Simulation summary

Formula, Space group, System, Functional, Result
MgInAlO4, R3m, "+3% uniaxial strain along [0001], other dimensions held", r2SCAN, mean distance to the nearest neighbour 1.967 Å; shortest distance from Al to its first shell of neighbours 1.890 Å; longest distance from Al to its first shell of neighbours 1.894 Å
Be2Cd2ZnHgS6, "Cm, monoclinic", [100]–[010] shear strain: +2.25%, r2SCAN, mean distance to the nearest neighbour 2.279 Å; shortest distance from Cd to its first shell of neighbours 2.475 Å; longest distance from Cd to its first shell of neighbours 2.536 Å
ScCu3, "P6_3/mmc, hexagonal", with the lattice vectors of ScRh3, r2SCAN, mean distance to the nearest neighbour 2.594 Å; mean distance from the Cu site to its 12 nearest neighbours 2.748 Å
D022 NbPd3, "I4/mmm, tetragonal", [110]–[001] shear strain: +3.6%, r2SCAN, mean distance to the nearest neighbour 2.755 Å; shortest distance from Pd to its first shell of neighbours 2.751 Å; longest distance from Pd to its first shell of neighbours 2.836 Å
W2CuPd3, Pmm2, on the lattice of W2PtPd3, r2SCAN, mean distance to the nearest neighbour 2.686 Å; mean distance from the Cu site to its 12 nearest neighbours 2.741 Å
Hf3CN2, Immm, on the lattice of Ti3CN2, r2SCAN, mean distance to the nearest neighbour 2.127 Å; mean distance from the Hf site to its 6 nearest neighbours 2.132 Å
B5N3As2, "Imm2, orthorhombic", with the lattice vectors of B5N3P2, r2SCAN, mean distance to the nearest neighbour 1.618 Å; mean distance from the As site to its 4 nearest neighbours 1.945 Å
LaAuO3, "R-3c, rhombohedral", with the lattice vectors of LaCuO3, r2SCAN, mean distance to the nearest neighbour 2.041 Å; mean distance from the Au site to its 6 nearest neighbours 1.991 Å
Sr2ZnAsBi, "P2_1/m, monoclinic", with the lattice vectors of Sr2ZnPBi, r2SCAN, mean distance to the nearest neighbour 2.682 Å; mean distance from the As site to its first shell of neighbours 2.332 Å
NbGaF6, "P312, trigonal", "+1.6% (0001) biaxial strain, out-of-plane dimension fixed", PBEsol, mean distance to the nearest neighbour 1.995 Å; shortest distance from F to its first shell of neighbours 1.907 Å; longest distance from F to its first shell of neighbours 1.907 Å
ZnRh2In, Fm-3m, on the lattice of FeRh2In, r2SCAN, mean distance to the nearest neighbour 2.687 Å; mean distance from the Zn site to its 8 nearest neighbours 2.687 Å
Li5Pd, "P-62m, hexagonal", with the lattice vectors of Mg5Pd, r2SCAN, mean distance to the nearest neighbour 2.856 Å; mean distance from the Li site to its 12 nearest neighbours 3.035 Å
wurtzite indium antimonide, -, [1-100]–[0001] shear strain: +5.4%, r2SCAN, mean distance to the nearest neighbour 2.826 Å; shortest distance from In to its first shell of neighbours 2.824 Å; longest distance from In to its first shell of neighbours 2.853 Å
fluorite-type PtAl2, Fm-3m, +3.38% shear strain between [001] and [110], r2SCAN, mean distance to the nearest neighbour 2.543 Å; shortest distance from Al to its first shell of neighbours 2.543 Å; longest distance from Al to its first shell of neighbours 2.573 Å
BaCu2SiS3Se, "P1, triclinic", with the lattice vectors of BaCu2GeS3Se, r2SCAN, mean distance to the nearest neighbour 2.340 Å; mean distance from the Si site to its 4 nearest neighbours 2.186 Å
HgInSbSe, R3m, on the lattice of HgInAsSe, r2SCAN, mean distance to the nearest neighbour 2.613 Å; mean distance from the Sb site to its 4 nearest neighbours 2.684 Å